1. K2Na6Ni3Ga4 (space group P-3m1, trigonal): r²SCAN+rVV10 width of the photon-energy range with indefinite permittivity 0.00 eV, chroma C* 13, CIELAB lightness 85, red–green coordinate a* 2, CIE b* 13, smallest principal plasma frequency ħω_p 1.90 eV
2. KCu2Hg4 (space group P4/mmm, tetragonal): r²SCAN+rVV10 width of the photon-energy range with indefinite permittivity 1.23 eV, chroma C* 5, CIELAB lightness 90, red–green coordinate a* -1, CIE b* 5, smallest principal plasma frequency ħω_p 2.20 eV
3. BaZnGe (space group P6_3/mmc, hexagonal): r²SCAN+rVV10 width of the photon-energy range with indefinite permittivity 0.00 eV, chroma C* 9, CIELAB lightness 69, red–green coordinate a* 7, CIE b* 6, smallest principal plasma frequency ħω_p 1.16 eV
4. AlB2-type zirconium diboride: r²SCAN width of the photon-energy range with indefinite permittivity 0.00 eV, chroma C* 3, CIELAB lightness 78, red–green coordinate a* -1, CIE b* 3, smallest principal plasma frequency ħω_p 4.39 eV
5. Sc2PdAu (space group Fm-3m): r²SCAN width of the photon-energy range with indefinite permittivity 0.00 eV, chroma C* 28, CIELAB lightness 67, red–green coordinate a* 19, CIE b* 21, smallest principal plasma frequency ħω_p 6.21 eV
6. Ca2Co3NiB4 (space group C222, orthorhombic): r²SCAN width of the photon-energy range with indefinite permittivity 0.00 eV, chroma C* 10, CIELAB lightness 71, red–green coordinate a* 2, CIE b* 9, smallest principal plasma frequency ħω_p 3.38 eV
7. MoP4 (molybdenum tetraphosphide) (space group C2/c, monoclinic): r²SCAN width of the photon-energy range with indefinite permittivity 0.00 eV, chroma C* 3, CIELAB lightness 72, red–green coordinate a* 1, CIE b* 2, flat-surface absorptance averaged over the solar spectrum 56 %
8. Zr4GeP3 (space group Pm-3m, cubic): r²SCAN width of the photon-energy range with indefinite permittivity 0.00 eV, chroma C* 5, CIELAB lightness 70, red–green coordinate a* -4, CIE b* -3, smallest principal plasma frequency ħω_p 5.47 eV
9. ordered Mg0.2Zn0.8Ag (space group C2/m, monoclinic): r²SCAN width of the photon-energy range with indefinite permittivity 0.00 eV, chroma C* 1, CIELAB lightness 89, red–green coordinate a* 0.00, CIE b* 1, smallest principal plasma frequency ħω_p 4.83 eV
10. Li4CoH4 (space group I4/m, tetragonal): r²SCAN+rVV10 width of the photon-energy range with indefinite permittivity 0.00 eV, chroma C* 4, CIELAB lightness 60, red–green coordinate a* 0.00, CIE b* -4, smallest principal plasma frequency ħω_p 2.81 eV
11. LiAu2In (space group Fm-3m, cubic): r²SCAN width of the photon-energy range with indefinite permittivity 0.00 eV, chroma C* 6, CIELAB lightness 88, red–green coordinate a* 1, CIE b* -6, smallest principal plasma frequency ħω_p 8.16 eV
12. Li8Hg (space group P-31m): r²SCAN width of the photon-energy range with indefinite permittivity 0.00 eV, chroma C* 11, CIELAB lightness 95, red–green coordinate a* -4, CIE b* 11, smallest principal plasma frequency ħω_p 5.05 eV
13. Cs4PtAu3 (space group P2/m, monoclinic): r²SCAN+rVV10 width of the photon-energy range with indefinite permittivity 1.36 eV, chroma C* 5, CIELAB lightness 59, red–green coordinate a* 4, CIE b* 2, smallest principal plasma frequency ħω_p 1.03 eV
14. KPtGe (space group Pnma, orthorhombic): r²SCAN width of the photon-energy range with indefinite permittivity 0.00 eV, chroma C* 6, CIELAB lightness 79, red–green coordinate a* -1, CIE b* 6, smallest principal plasma frequency ħω_p 3.49 eV
15. YPt2Cd (space group Fm-3m, cubic): r²SCAN width of the photon-energy range with indefinite permittivity 0.00 eV, chroma C* 24, CIELAB lightness 82, red–green coordinate a* 5, CIE b* 23, smallest principal plasma frequency ħω_p 6.66 eV
16. Pd6In2B (space group Fm-3m, cubic): r²SCAN width of the photon-energy range with indefinite permittivity 0.00 eV, chroma C* 9, CIELAB lightness 84, red–green coordinate a* 0.00, CIE b* 9, smallest principal plasma frequency ħω_p 4.29 eV